Calculated properties

Within r2SCAN, averaged at 300 K, 2H-WSeS [P63mc] is found to have an average effective mass of holes of 0.74 m0.
Within r2SCAN with independent particles and HSE06's gap, AgSiF5 [I-4] (gap: HSE06, wavelength: 589, thickness: 500) is found to have an electronic contribution to the relative permittivity at the independent-particle level of 2.12.
SnO(SeO4) [C2/c] was studied in r2SCAN+rVV10, where its ¹¹⁹Sn QS equals 2.56 mm/s.
Within r²SCAN, Ba2GaSn [Amm2] is found to have a net spin moment of 0.1 μ_B/atom.